Computed values

Si-I, C interstitial defect paired with C at a substitutional site (C(i)–C(Si)), charge-state-specific ground-state geometry by DD-r²SCAN (remark: the spin is unsure) → lowest principal value of the force dipole tensor at defect charge q = 0 (positive when it dilates the crystal) -9.2 eV, middle principal value of the elastic dipole tensor Pij at q = 0 (positive = expands the crystal) -9.2 eV, largest principal value of the elastic dipole tensor in charge state 0 (positive for lattice expansion) 6.0 eV
AuAl (P2_1/m), β = 92° by r²SCAN + defect scattering theory (remark: not checked against measurements; this defect holds the excess only below a site fraction of about 4e-04 at 400 °C) → ρ0 per at.% excess Au (dilute limit, Al vacancy on the 2e Al site, nearest Au neighbor at 2.59 Å) 24.4 uOhm cm
gas-phase ion-pair formation e⁻ + SiMe3(NMe2) → SiMe3⁺ + NMe2⁻ + e⁻ by r²SCAN-D4//ωB97X-D3(BJ) (remark: not checked against measurements) → 0 K thermochemical limit for the reaction 9.59 eV
TaN (P-6m2), WC prototype, [2-1-10] compression, all other stresses zero by RPBE (remark: not checked against measurements; in r2SCAN an instability sets in before the peak) → first-peak true compressive stress of the perfect crystal 268.5 GPa, compressive engineering strain at peak stress 22.6 %
saddle point for gas-phase formation of Si2Cl6 from SiCl4 and SiCl2 by insertion, via the spin-singlet route by ωB97X-D3(BJ) → absolute frequency of the imaginary mode 173 1/cm, sum of Hirshfeld atomic charges Σq over the fragment from reactant 1 -0.04 e
isolated neutral P–Ge atom pair, lowest state found, referenced to the free atoms by scalar-relativistic LDA (remark: not checked against measurements) → energy relative to the separated atoms at R = 0.5 Å 945.0 eV, energy relative to the separated atoms at R = 0.6 Å 531.5 eV, energy relative to the separated atoms at R = 0.7 Å 299.7 eV, energy relative to the separated atoms at R = 0.8 Å 177.4 eV, energy relative to the separated atoms at R = 0.9 Å 110.3 eV, energy relative to the separated atoms at R = 1 Å 70.66 eV
hydrogenated amorphous silicon carbonitride (a-SiCN:H, 39 at.% H, Si36N22C28H54 cell), reaction Si-N + H2S → Si-SH + H-N of one molecule with one Si-N bond, attack on one representative Si center with 1 H, 1 N and 2 C neighbors, breaking its 1.81 Å bond to the N that bridges 3 Si at 109° and 123° to that bond by r²SCAN on r²SCAN+rVV10 geometries (remark: the same calculation in r2SCAN+rVV10 missed its lab check on reaction energies; the glass is a bond-switching model; includes a lasting rearrangement of the glass) → E(product) − E(empty glass) − E(free molecule) 0.52 eV
bare Ru(0001) slab, reaction MoO2Cl2 → MoO2Cl2* (between the inhibitors) at a full inhibitor layer of ethanol (bound by EtOH → C2H5O* + ½ H2; 5.7 per nm²), less one molecule per cell,, surface cell area 1.57 nm² by r²SCAN+rVV10 (remark: not checked against measurements; the inhibitors move aside, over an unknown barrier) → energy change of reaction from isolated reactants to adsorbed products -2.58 eV
rock-salt MgO with 5 Be for Mg in 16 formula units, one quasi-random cell, stress-free, space group P1, pseudocubic axes a ≤ b ≤ c by r²SCAN+rVV10 (remark: not checked against measurements; includes local shifts around the defects) → polar displacement parallel to a averaged over magnesium sites 0.025 Å, b component of the average Mg polar displacement 0.006 Å, c component of the average Mg polar displacement 0.150 Å, ionic polarization P_ion (nominal charges) 58.6 μC/cm2
gaseous AlMe2(OEt), name: ethoxodimethylaluminium by ωB97X-D3(BJ) → net atomic charge of aluminum in the Hirshfeld scheme 0.61 e, q_Hirshfeld per Me ligand -0.18 e, Hirshfeld group charge q(OEt) -0.25 e
the aqueous reaction HCl + Ga(OH)2(SbH2)(H2O) → GaCl(OH)2(H2O) + SbH3, undissociated molecules at 1 mol/L in pure water, no explicit solvent by LC-ωPBE-D3(BJ)/SMD//B3LYP-D4 (remark: checked against only a few measurements) → free energy of reaction ΔGr (T = 25 °C) -63.8 kJ mol⁻¹
beta-ZrF4 (100), reaction ZrI3* + F* → Zr vacancy + ZrFI3(g) at a top Zr atom (originally bonded to 6 F), 1.54 nm² supercell by rev-vdW-DF2//r²SCAN+rVV10 (remark: not checked against measurements) → energy to desorb the etch product 1.30 eV
bare Mo(110) slab, reaction RuCp2 → C10H9Ru* + H* (by C-H scission; RuCp2 = bis(cyclopentadienyl)ruthenium), surface cell area 1.12 nm² by rev-vdW-DF2//r²SCAN+rVV10 (remark: not checked against measurements) → energy change of reaction from isolated reactants to adsorbed products -3.92 eV
amorphous SiO2 with 4.1 OH per nm², reaction Ru(tmm)(CO)3 → Ru(tmm)(CO)2* + CO (Ru(tmm)(CO)3 = tricarbonyl(trimethylenemethane)ruthenium) at a full inhibitor layer of trimethoxy(phenyl)silane (bound by SiPh(OMe)3 + H* → SiC8H11O2* + CH4O; 2.1 per nm²), less one molecule per cell,, 1.45 nm² cell, gas at 10 Pa by transition-state theory on ωB97M-V//r²SCAN+rVV10 (remark: not checked against measurements; an unconfirmed saddle; one patch of a glass that a learned potential made; the reference layer relaxed to a lower form; the slab has a lower form; with estimated vibrations) → log10 of the net rate per site in s⁻¹ at 150 °C, ignoring competing reactions -12.2, log10 of the net rate per site in s⁻¹ at 250 °C, ignoring competing reactions -10.2, log10 of the net rate per site in s⁻¹ at 350 °C, ignoring competing reactions -8.8
Al(C2H5)F/NiAl(110) with mixed Al/Ni termination by rev-vdW-DF2 (remark: this method missed its lab check) → formation energy referenced to solid Al and gas-phase CH4, HF and H2 -1.38 eV
amorphous Al2O3 with 7.2 OH groups/nm², surface O atom (bonded to 3 Al, and to Zn of the adsorbate; 2.7 Å below the adsorbate-free surface's top heavy atom; one of 2 alike) beside reacted ZnEt2 (split into C2H5Zn (on O) and C2H5 (on Al)), θ = 0.45 nm⁻² by r²SCAN ΔSCF on r²SCAN+rVV10 geometries (remark: its lab check passed, but had no case like this; one small patch, and a learned potential made the glass; the surface is metastable, as it has a lower form; other products may be lower) → O 1s binding energy (referenced to the vacuum level of the adsorbate-free surface, calibrated to one measured line) 535.94 eV, binding energy offset of the oxygen 1s photoemission peak from the substrate's own peak -0.09 eV, O 1s CLS in the initial-state approximation, relative to the substrate peak 0.02 eV, final-state relaxation term in BE(O 1s) − BE(substrate O 1s) -0.11 eV